La2PdGa [P2_1/m, No. 11], spin polarisation off; r2SCAN; modulus of rigidity (G): 17.6 GPa; Young's modulus: 48.1 GPa
BiFeO4 [I41md]; r2SCAN+U; modulus of rigidity (G): 75 GPa; Young's modulus: 197 GPa
Mn3Al4 [Immm, No. 71]; r2SCAN; modulus of rigidity (G): 65 GPa; Young's modulus: 150 GPa
SrGeN [P4/nmm]; r2SCAN; modulus of rigidity (G): 28 GPa; Young's modulus: 74 GPa